{"compound": "amorphous InGaZnO4", "system": "O atom (bonded to 2 Ga and 2 Zn; 4.00 Å from the defect) at an O vacancy holding one H (charge -1; as H on metal; the missing O was bonded to 2 In, 1 Ga and 1 Zn; nearest metals Zn at 1.6 Å, Ga at 2.2 Å, In at 2.4 Å, Ga at 3.1 Å and In at 3.3 Å)", "method": "r2SCAN meta-GGA", "remark": "not checked against measurements; a learned potential made the glass; metals trap two of the electrons, and in HSE06 such forms are almost never as stable as charge +1; without the cell's charged background, about 0.2 eV higher per unit of positive charge; with the core hole its sign may differ", "initial-state oxygen 1s core-electron binding energy minus its mean value in the film without defects [eV]": -0.13, "initial-state O 1s core-level shift (CLS) from the same atom's binding energy in the pristine structure [eV]": 0.15}